{"formula": "GdBiCuO4", "sg": "I4mm", "xc": "r2SCAN+rVV10", "first-neighbor distance r(Cu–O) [Å]": 1.94, "first-neighbor distance r(Bi–O) [Å]": 2.24, "first-neighbor distance r(Gd–O) [Å]": 2.37}
{"formula": "marcasite iron ditelluride (101)", "case": "Te-terminated, with Fe beneath", "xc": "r2SCAN meta-GGA", "displacement of surface tellurium atoms away from the middle of the slab [Å]": -0.07}
{"formula": "Ru0.25Co0.75", "sg": "P6_3/mmc", "case": "disordered solid solution", "xc": "r2SCAN meta-GGA", "enthalpy of formation [eV per atom]": 0.15}
{"formula": "NiNb4S8 (10-10)", "sg": "P6_3/mmc", "case": "terminated by 2 Nb, with 4 S beneath", "xc": "r2SCAN meta-GGA", "displacement of surface niobium atoms away from the middle of the slab [Å]": -0.30}